Simulation summary

When Sc2GaGe [P21/m] is calculated with r2SCAN meta-GGA, the V$_{zz}$(Ga) is -5.88 ×10²¹ V/m², the EFG asymmetry parameter η at the Ga site is 0.71, the size of the Ga NMR quadrupolar coupling C$_Q$ is 24.3 MHz, the max. NQR freq. (Ga) is 13.1 MHz, the V$_{zz}$(Ge) is -4.11 ×10²¹ V/m² and the EFG asymmetry parameter η at the Ge site is 0.14.

We ran r2SCAN+rVV10 on Ca2ErPaSb4 [P2/m] and found that its cell volume per atom is 31 Å³/atom.

We ran r2SCAN+rVV10 on tetragonal Ba$_4$Co$_2$S$_4$I$_5$ [I4/m] and found that its hole effective mass along [001] is 1.0 m₀.

When triclinic Ba-Sr-Pd compound BaSr$_3$Pd [P-1] is calculated with r2SCAN+rVV10, the mean Bader basin volume V$_{Bader}$ of Ba is 49.0 Å³, the mean Bader basin volume V$_{Bader}$ of Sr is 43.5 Å³ and the mean Bader basin volume V$_{Bader}$ of Pd is 58.4 Å³.

When HfNb2Fe9 [R-3m] is calculated with r2SCAN meta-GGA, the site-resolved magnetic moment (Hf) is -0.42 μB and the site-resolved magnetic moment (Nb) is -0.70 μB.

We ran r2SCAN+rVV10 on NdAl3Br12 [P3121] and found that its mean Bader basin volume V$_{Bader}$ of Nd is 19.1 Å³, its mean Bader basin volume V$_{Bader}$ of Al is 5.3 Å³ and its mean Bader basin volume V$_{Bader}$ of Br is 41.0 Å³.

We ran r2SCAN meta-GGA on monoclinic palladium platinum silicide PdPt$_3$Si$_4$ [Pm] and found that its reflectivity (450 nm) is 46 %, its reflectivity (550 nm) is 42 %, its reflectivity (633 nm) is 42 % and its reflectivity (650 nm) is 42 %.

We ran r2SCAN meta-GGA on monoclinic Ca-Fe-Al compound CaFe$_3$Al$_9$ [C2/m] and found that its mean Bader basin volume V$_{Bader}$ of Ca is 12.9 Å³, its mean Bader basin volume V$_{Bader}$ of Fe is 21.4 Å³ and its mean Bader basin volume V$_{Bader}$ of Al is 13.5 Å³.

When triclinic Cs$_2$Cu(SeO$_4$)$_2$ [P-1] is calculated with r2SCAN meta-GGA, the electron DOS mass m$_{de}$ is 17 m₀, the conduction band effective density of states N$_c$ at 300 K is 1.8e+21 cm^-3, the energy of the next same-spin conduction band above the lowest conduction band is 1.77 eV, the effective hole mass is 26 m₀, the valence-band density-of-states effective mass is 15 m₀ and the valence-band effective DOS at 300 K is 1.5e+21 cm^-3.

When tetragonal In-Ga-Sn compound In$_5$GaSn$_4$ [P4/mmm] is calculated with r2SCAN meta-GGA, the ε$_2$ at 0.5 eV excluding the intraband (Drude) term is 81, the ε$_2$ at 0.75 eV excluding the intraband (Drude) term is 85, the ε$_2$ at 1 eV excluding the intraband (Drude) term is 53, the ε$_2$ at 1.25 eV excluding the intraband (Drude) term is 35, the ε$_2$ at 1.5 eV excluding the intraband (Drude) term is 26 and the ε$_2$ at 2 eV excluding the intraband (Drude) term is 13.

When monoclinic lithium indium rhodium oxide Li$_3$InRh$_2$O$_6$ [C2/m] is calculated with r2SCAN meta-GGA, the 2p-projected electron count per O site in the occupied bands is 5.0 and the mean energy of the filled oxygen 2p states measured from the valence band edge is -3.90 eV.

We ran r2SCAN+rVV10 on triclinic (H$_3$O)AsF$_6$ [P-1] and found that its nearest-neighbour bond length d(H–O) is 0.99 angstrom, its nearest-neighbour bond length d(H–F) is 1.63 angstrom and its nearest-neighbour bond length d(As–F) is 1.72 angstrom.